Computed values

Q: What does HSE06 hybrid DFT give for Al2PAs (P-4m2)?
A: The theoretical bandgap energy is 1.94 eV.

Task: estimate the HSE06@PBE result for C2Si (P3m1).
Answer: theoretical lowest direct bandgap 4.224 eV

Task: estimate the DFT (PBE) result for RbScF4 (P4/mbm).
Answer: E_form -3.59 eV/atom

In experiments on InP (F-43m), the Debye temperature is 321 K.
Q: What does DFT (PBEsol) give for InP (R3̄m)?
A: The Debye temperature (elastic) is 290.4 K.

Task: estimate the PW91 result for SrAu5 (P6/mmm) (+0.75% uniaxial strain along [0001]).
Answer: near-Fermi-level density of states (DOS, window half-width ≈ 0.2 eV) 0.334 states/eV per atom

Task: estimate the PET-OMAD-S (machine-learned potential) result for CuSn (P4/mmm).
Answer: elastic stiffness coefficient c11 90.46 GPa, elastic stiffness coefficient c12 75.03 GPa, elastic stiffness coefficient c13 78.89 GPa, elastic stiffness coefficient c33 91.43 GPa and elastic stiffness coefficient c44 0.33 GPa

Q: What does r2SCAN meta-GGA give for rock-salt InAs (Fm-3m) (+1.6% biaxial strain in the (111) plane)?
A: The near-Fermi-level density of states (DOS, window half-width ≈ 0.2 eV) is 0.537 states/eV per atom, the average Fermi velocity is 7.909 10⁵ m/s, the total energy per atom referenced to zero strain is 3.968 meV atom⁻¹ and the mean in-plane stress (negative in compression) is 1.607 GPa.

Task: estimate the optB88-vdW result for PdBi₂ (I4/mmm) (-1.2% uniaxial strain parallel to [110]).
Answer: near-Fermi-level density of states (DOS, window half-width ≈ 0.2 eV) 0.423 states/eV per atom, average Fermi velocity 8.426 10⁵ m/s, total energy per atom referenced to zero strain 0.619 meV atom⁻¹ and uniaxial stress (+ tensile, − compressive) -0.603 GPa

Q: What does PET-OMat-S (machine-learned potential) give for HfZr3O8 (Amm2)?
A: The V/N is 11.5 Å^3/atom.

Q: What does PBE0@PBE give for beta-Y₂Si₂O₇ (+1% uniaxial strain parallel to [010])?
A: The theoretical lowest direct bandgap is 7.318 eV.

Q: What does r2SCAN meta-GGA give for La2MgIn9 (P-3m1) (+1.5% biaxial strain in the (0001) plane)?
A: The V/N is 26.9 Å^3/atom.

Q: What does r2SCAN+D3(BJ)+SOC give for Ga₃AlSb₃As (Cm) (remark: doubtful: it includes the strain energy of another functional's geometry)?
A: The E_form is -0.26 eV/atom.

Q: What does DFT (PBE) give for a two-dimensional (2D) nanosheet of ordered AlTe₀.₅Se₀.₅?
A: The min. optical phonon freq. at Γ (imag. as negative) is 52.82 cm^-1.

Q: What does PET-OMAD-S (machine-learned potential) give for BiHg₂ (P6/mmm) (remark: doubtful: it relaxed to a cell whose proportions differ from the given one's by over 8%; without LO-TO splitting)?
A: The maximum zone-center phonon frequency (no LO-TO splitting) is 86 cm^-1.

Task: estimate the optB86b-vdW result for SnZnAg₂La₂ (Pc) (remark: doubtful: it includes the strain energy of another functional's geometry).
Answer: E_form -0.44 eV/atom

In the lab, In0.5Al0.5N (alloy, wurtzite, P63mc) shows an optical gap of 2.56 eV (film, sputtered on sapphire, degenerate n-type 10^20-10^21 cm-3, Burstein-Moss shifted).
Q: What does HSE06@PBE give for ordered In₀.₅Al₀.₅N (P3m1) (under biaxial strain of -1% in the (112̄0) plane)?
A: The theoretical lowest direct bandgap is 2.102 eV.